Crystal & Symmetry & Case & Functional & Remark & Result & experimental value \\
\hline
TaCo$_5$ & C2/m & - & SOGGA & - & DOS near E$_F$ (about ±0.2 eV) 1.149 states/eV per atom; spin polarization ratio near the Fermi energy -46.63 %; highest spin magnetic moment among all atomic sites 1.280 μB & - \\
Rb2Sc2Bi2Te & I4/mmm & on the lattice of Rb2Sc2Bi2Se & r²SCAN & - & DOS near E$_F$ (about ±0.2 eV) 0.196 states/eV per atom & - \\
SrMgSi$_4$ & P6/mmm & - & vdW-DF-cx & - & DOS near E$_F$ (about ±0.2 eV) 0.445 states/eV per atom & - \\
ScPtAg$_2$ & P4/mmm & - & HSE06 & - & DOS near E$_F$ (about ±0.2 eV) 0.476 states/eV per atom; average band velocity magnitude at E$_F$ 6.081 10⁵ m/s; VRH shear modulus G 23.42 GPa; VRH Young's modulus 65.79 GPa; C11 151.7 GPa; C12 129.0 GPa & - \\
Ba2ZnAl & Imm2 & -2.25% biaxial strain in the (100) plane & HSE06 & doubtful: the k-mesh, or the interpolation on it, may be too coarse & DOS near E$_F$ (about ±0.2 eV) 0.545 states/eV per atom; average band velocity magnitude at E$_F$ 4.304 10⁵ m/s; strain energy 6.570 meV per atom & - \\
TaCo$_2$Al$_5$ & I4/mmm & at 3 GPa & GGA-PBEsol & - & DOS near E$_F$ (about ±0.2 eV) 0.201 states/eV per atom & - \\
CrV$_2$WN$_4$ & P-6m2 & +3% uniaxial strain along [0001] & LDA & - & DOS near E$_F$ (about ±0.2 eV) 0.525 states/eV per atom; strain energy 19.64 meV per atom; uniaxial stress (tension positive) 23.91 GPa & - \\
Sb$_4$S$_2$SeTe$_3$ & Imm2 & - & r²SCAN & - & DOS near E$_F$ (about ±0.2 eV) 0.383 states/eV per atom & - \\
TiTaNbCo & F-43m & on the lattice of TiTaMoCo & LDA & - & DOS near E$_F$ (about ±0.2 eV) 0.822 states/eV per atom; average band velocity magnitude at E$_F$ 2.801 10⁵ m/s; highest spin magnetic moment among all atomic sites 0.000 μB & - \\
Ba$_2$Mg$_4$PbSn$_3$ & P-4m2 & - & MS2 & - & DOS near E$_F$ (about ±0.2 eV) 0.198 states/eV per atom & - \\
ZnNi$_3$S$_4$ & P-43m & - & OFR2 & - & DOS near E$_F$ (about ±0.2 eV) 0.869 states/eV per atom & - \\
CaLaCo$_2$Si$_4$ & Amm2 & - & N12 & - & DOS near E$_F$ (about ±0.2 eV) 0.622 states/eV per atom & - \\
NbB$_2$ & P6/mmm & on the lattice of WB2 & GGA-PBEsol & - & DOS near E$_F$ (about ±0.2 eV) 0.330 states/eV per atom; average band velocity magnitude at E$_F$ 8.697 10⁵ m/s; VRH shear modulus G 238.0 GPa; VRH Young's modulus 585.5 GPa; C11 728.5 GPa; C12 148.0 GPa & unstrained NbB2 (hexagonal, P6/mmm): Young's modulus = 650 GPa \\
Si$_4$CGe$_3$ & P3m1 & - & GGA-PBEsol & - & DOS near E$_F$ (about ±0.2 eV) 0.145 states/eV per atom; VRH shear modulus G 50.89 GPa; VRH Young's modulus 128.5 GPa; C11 145.5 GPa; C12 65.70 GPa; C13 41.27 GPa & - \\
Au$_2$Sn & Fm-3m & - & r²SCAN & - & DOS near E$_F$ (about ±0.2 eV) 0.352 states/eV per atom; average band velocity magnitude at E$_F$ 12.36 10⁵ m/s; C11 88.18 GPa; C12 93.18 GPa; C44 -2.28 GPa & - \\
GaAs & P63/mmc & - & MS2 & - & DOS near E$_F$ (about ±0.2 eV) 0.419 states/eV per atom; average band velocity magnitude at E$_F$ 8.382 10⁵ m/s & - \\
rutile VO2 & P42/mnm & - & GGA-PBEsol & - & DOS near E$_F$ (about ±0.2 eV) 0.499 states/eV per atom; spin polarization ratio near the Fermi energy 86.86 %; highest spin magnetic moment among all atomic sites 1.001 μB; E − E$_{fluorite}$ -284.8 meV per atom & - \\
TiCo$_2$CuAl$_2$ & Amm2 & - & GGA-PBEsol & - & DOS near E$_F$ (about ±0.2 eV) 0.503 states/eV per atom & - \\
La$_2$CrRu$_3$P$_4$ & P-4m2 & - & LAK & doubtful & DOS near E$_F$ (about ±0.2 eV) 0.495 states/eV per atom; spin polarization ratio near the Fermi energy -1.16 %; highest spin magnetic moment among all atomic sites 3.415 μB & - \\
Ru2RhNi2Ti5 & R-3m & - & GGA-PBEsol & - & DOS near E$_F$ (about ±0.2 eV) 0.960 states/eV per atom & - \\
Ge$_2$MnTe$_4$ & R-3m & - & r²SCAN+rVV10 & - & DOS near E$_F$ (about ±0.2 eV) 0.417 states/eV per atom; spin polarization ratio near the Fermi energy 59.36 %; highest spin magnetic moment among all atomic sites 3.896 μB & - \\
Bi$_3$O & P6$_3$/mcm & - & LDA & doubtful & DOS near E$_F$ (about ±0.2 eV) 0.302 states/eV per atom & - \\
Sc$_2$ZrPd & P4/mmm & - & MS2 & - & DOS near E$_F$ (about ±0.2 eV) 1.077 states/eV per atom; average band velocity magnitude at E$_F$ 3.045 10⁵ m/s & - \\
HfFeHg$_4$ & F-43m & - & GGA-PBEsol & - & DOS near E$_F$ (about ±0.2 eV) 0.620 states/eV per atom; spin polarization ratio near the Fermi energy -9.03 %; highest spin magnetic moment among all atomic sites 2.845 μB & - \\